Simulation summary

crystal  space group  case  theory  atomic volume [A^3/atom]
CuAl₄  No. 68  -  DFT-PBEsol  17
Ga₂ScInO₆  No. 146  biaxially strained by -3% in the (0001) plane  DFT-r2SCAN  11